Meep, on r2SCAN run on 4H-InN, gap: HSE06, wavelength: 212, period: 110, width: 33, height: 165 finished: wire-grid polarisation extinction ratio for 212 nm light = 38.7 dB, WGP transmittance at 212 nm = 29 %